Calculated properties

compound	space group	theory	calculated E$_{g}$ [eV]
CsYS$_{2}$	R$\bar{3}$m	TASK	3.59